DFT results

HSE06 gives Sb2SiO5 (C2/c) a formation energy of -1.84 eV/atom. In experiments on NiFe2O4 (inverse spinel, Fd-3m), the thermal conductivity is 3.8 W/(m K) (298 K, approximate value). Boltzmann equation in the hybrid HSE06 predicts that inverse spinel NiFe$_{2}$O$_{4}$ (P4$_{1}$22) (temperature: 300, grain: 20) (remark: without scattering by spins) has a direction-averaged lattice thermal conductivity κ$_{lat}$ at 300 K from the HSE06 phonon BTE of 25.18 W/(m·K), a lowest directional lattice thermal conductivity at 300 K from the Boltzmann transport equation with HSE06 of 24.63 W/(m·K), a max-to-min anisotropy ratio of the phonon thermal conductivity at 300 K from HSE06 BTE calculations of 1.07 and a directionally averaged HSE06 κ$_{L}$ at 300 K with 20 nm grains of 4.97 W/(m·K). Boltzmann equation in r2SCAN+U+rVV10, with Mg's mass set to 137 predicts that Mg$_{3}$V$_{2}$O$_{8}$ (Cmce) (temperature: 300, mass of: Mg, mass: 137.0) has an average lattice thermal conductivity at 300 K (BTE, r2SCAN+U) with the atomic mass of one element changed of 6.65 W/(m·K), a phonon thermal conductivity κ$_{ph}$ in the best heat-conducting direction at 300 K with the mass of one atomic species altered (Boltzmann transport, r2SCAN with a Hubbard U correction) of 7.10 W/(m·K), a lowest directional κ$_{L}$ at 300 K (r2SCAN+U, phonon BTE, one element's mass altered) of 6.02 W/(m·K), a lattice thermal conductivity anisotropy ratio κ$_{max}$/κ$_{min}$ at 300 K (BTE, r2SCAN+U, one element's mass changed) of 1.18, an average isotopically pure lattice thermal conductivity at 300 K (BTE, r2SCAN+U, atomic mass of one element modified) of 6.82 W/(m·K) and a mean relative phonon linewidth at 300 K (BTE, r2SCAN+U, one element's mass changed) of 2.02 %. r2SCAN+rVV10 gives the SrAu$_{2}$GeS$_{4}$(001) surface (I222) a VBM depth below vacuum of 6.06 eV. HSE06 gives zinc-blende CaTe a calculated E$_{g}$^dir of 3.97 eV. Experiment gives Cs3MnBr5 (I4/mcm) a density of 3.95 g/cm³ (Cs3CoCl5 type, X-ray density, X-ray powder diffraction). r2SCAN gives Cs$_{3}$MnBr$_{5}$ (I4/mcm) a density of 3.91 g/cm3, an energy relative to the most stable decomposition products of -5 meV per atom and a cohesive energy of 3.14 eV/atom. a photodiode's simulation (drift-diffusion from r2SCAN and HSE06, with an input set by hand) gives thortveitite (Sc$_{2}$Si$_{2}$O$_{7}$) (wavelength: 193, thickness: 2000, diameter: 50, bias: 3, gap: HSE06, bands: semilocal, electron mobility: 41) (remark: with an input set by hand) a photodiode quantum efficiency (QE) at 193 nm of 0.00 % and a product of 3 dB bandwidth and QE of 0.00 GHz. Boltzmann equation in r2SCAN+rVV10 predicts that Gd$_{4}$Te$_{7}$ (P2) (temperature: 300) has a r2SCAN Boltzmann-equation mean phonon linewidth relative to frequency at 300 K of 1.40 % and a fractional contribution of intermode tunnelling to κ$_{ph}$ at T = 300 K from the phonon Boltzmann equation in r2SCAN of 9.00 %.